| Crystal | Symmetry | Functional | Volume [Å³ per atom] |
|---|---|---|---|
| CdSn$_{3}$O$_{4}$ | P4mm | LDA | 16 |